Simulation summary

Compound  Space group  System  Method  ⟨ε$_⊥$⟩ [%]
VS$_2$  No. 160  -1.2% uniaxial strain along [1-100]  r2SCAN+D3(BJ)  0.268
Si$_5$C  No. 187  -2% uniaxial strain along [1-100]  r²SCAN  0.426
Hg$_2$GeSiAs$_4$  No. 82  +1% uniaxial strain along [001]  r²SCAN  -0.349
NaYAs2O7  C2  +1% uniaxial strain along [100]  r²SCAN  -0.262
Al2SbAs  P4/mmm  +1.2% uniaxial strain along [110]  r²SCAN  -0.296
YSi$_2$  No. 191  +2.4% uniaxial strain along [1-100]  r²SCAN  -1.417
Hf$_2$CN$_4$  No. 164  +1% uniaxial strain along [0001]  HSE  -0.275
Al$_3$In$_4$As$_2$Sb$_5$  No. 160  +2% uniaxial strain along [0001]  r²SCAN  -0.431